Y$_{4}$Si$_{3}$ in No. 220 | r2SCAN | crystal density: 4.30 g/cm^3 | decomposition energy (negative if stable): 6 meV atom⁻¹ | cohesive energy E$_{c}$: 5.18 eV per atom | total DOS at the Fermi energy: 0.07 per eV per atom
Pd$_{3}$MgB in No. 221 | r2SCAN | crystal density: 8.20 g/cm^3 | decomposition energy (negative if stable): 87 meV atom⁻¹ | cohesive energy E$_{c}$: 4.48 eV per atom | total DOS at the Fermi energy: 0.62 per eV per atom
1:2 ordered perovskite barium cobalt tantalate | r2SCAN+U | crystal density: 7.87 g/cm^3 | decomposition energy (negative if stable): -62 meV atom⁻¹
2H-barium nickelate | r2SCAN+U | crystal density: 6.13 g/cm^3